Calculated properties

| Crystal | Symmetry | Case | Theory | Remark | log10 of the boron solubility (atoms per host atom) at 100 °C | log10 of the boron solubility (atoms per host atom) at 400 °C | log10 of the boron solubility (atoms per host atom) at 800 °C |
|---|---|---|---|---|---|---|---|
| Fe | Im-3m | B trapped at a vacancy, ferromagnetic, vacancies in equilibrium, under 1 bar each of B2H6 and H2, if no compound forms | RPBE | not checked against measurements; beyond the dilute limit, so only a formal value | -1.2 | 2.3 | 4.0 |